Crystal & Theory & Remark & Segregation energy referenced to the identical defect in bulk CuAl$_2$ (negative values favor segregation) [eV] \\
\hline
diffusion of the pair of substitutional Mo and a vacancy on Al sites along the (211) twin boundary in θ-CuAl2 & RPBE & not checked against measurements & -0.78 \\